{"compound": "a-SiO2 with a surface OH coverage of 4.1 per nm²", "system": "reaction [CH3O3S]* + MoO2Cl2 → Cl* + [CH3O3S]MoO2Cl at a full inhibitor layer of methanesulfonic acid (bound by MeSO3H + OH* → CH3SO3* + H2O; 3.4 per nm²), 1.45 nm² periodic slab model", "method": "r²SCAN+rVV10", "remark": "an unconfirmed saddle; one patch of a glass that a learned potential made; the slab has a lower form", "qB(reacting Si, TS) from Bader charge analysis [e]": 3.26, "qB(reacting O, TS) from Bader charge analysis [e]": -1.39, "qB(reacting Mo, TS) from Bader charge analysis [e]": 2.55, "qB(reacting Cl, TS) from Bader charge analysis [e]": -0.68}